First-principles data

LiNbO3 [Pm], Hf substituting for Nb, 1 in 6; r²SCAN; unit cell dimension a: 3.923 angstrom; cell length b: 3.934 angstrom; c: 4.104 angstrom; average bond length at the dopant site (5 nearest neighbors): 2.038 angstrom; relative change in mean atomic volume: 1.161 %
Sr3Zn3Ga [P-1]; r²SCAN; electronic DOS in a window of about ±0.4 eV centered on the Fermi energy: 0.630 states/eV per atom
tetragonal Co3ZrSc2 [P4/mmm, #123]; SevenNet-0 (machine-learned potential); bulk modulus: 136 GPa
Sc4NiPt3Pd4Zn2Cd2 [Fmm2]; GGA-PBEsol; calculated bandgap: 0.0 eV
Zr3Pt2PdZn3 [P31m], Al substituting for Zn, 1 in 9; rev-vdW-DF2; electronic DOS in a window of about ±0.4 eV centered on the Fermi energy: 0.626 states/eV per atom
V3PdN [R-3m]; HSE; electronic DOS in a window of about ±0.4 eV centered on the Fermi energy: 0.632 states/eV per atom
orthorhombic Hf3SiN (110) [Cmcm, #63], 9.6 Å film; r²SCAN; average nearest-neighbor distance ⟨d_NN⟩: 2.269 angstrom; z_max − z_min of the slab's atomic positions: 8.478 angstrom; shortest interatomic distance d_min: 2.080 angstrom
Au3CuIn [Pmmn], (100) surface, 8.3 Å film; PET-MAD-S 1.6 (machine-learned potential); surface formation energy: 0.8 J/m²